DFT results

| formula | symmetry | functional | result |
|---|---|---|---|
| Sr$_{2}$Pd$_{3}$AgIn$_{4}$ | P-4m2 | DFT (r2SCAN) | imaginary part of the interband dielectric function at 0.5 eV 66; imaginary part of the interband dielectric function at 0.75 eV 49; imaginary part of the interband dielectric function at 1 eV 35; imaginary part of the interband dielectric function at 1.25 eV 27; imaginary part of the interband dielectric function at 1.5 eV 17; imaginary part of the interband dielectric function at 2 eV 11 |
| V$_{3}$O$_{4}$F$_{2}$ | P-1 | r2SCAN+U | elastic constant C$_{24}$ -38.3 GPa; elastic constant C$_{25}$ -9.2 GPa; elastic constant C$_{26}$ -11.0 GPa; elastic constant C$_{34}$ 7.0 GPa; elastic constant C$_{35}$ -4.8 GPa; elastic constant C$_{36}$ 23.7 GPa |